interstitial oxygen in amorphous InGaZnO₄ (site whose relaxed geometry at charge 0 is a peroxide anion, neighbors In at 2.16 and 2.40 Å for one O, Ga at 1.86 Å and In at 2.24 Å for its partner, E_F at the bottom of the conduction band, ½O₂ as reference) was studied in DD-PBE0 (remark: a learned potential made the glass; not checked against measurements, and a related check on crystals missed; one site in one model), where its formation energy (charge 0) equals 1.01 eV and its formation energy (charge -2) equals -2.36 eV.
atomic H adsorbed on Ir(211) precovered with 14.6 F per nm² (1.09 nm² cell) was studied in r2SCAN+rVV10//rev-vdW-DF2 (remark: the same calculation in rev-vdW-DF2 missed its lab check on clean surfaces; the layer has a lower arrangement that the search missed), where its formation energy (against H2(g)) equals -0.36 eV and its change in adsorption energy from the clean surface (positive if weaker) equals 0.56 eV.
Within optB88-vdW//rev-vdW-DF2, CHC adsorbed on the Co/Si-terminated CoSi₂(110) surface (remark: the same calculation in rev-vdW-DF2 missed its lab check) is found to have a formation energy (against CH4(g) and H2(g)) of 3.13 eV.
CCHCHCCCHO on Mo(111) was studied in RPBE//rev-vdW-DF2 (remark: the same calculation in rev-vdW-DF2 missed its lab check), where its formation energy (against CH4(g), H2O(g) and H2(g)) equals 7.38 eV.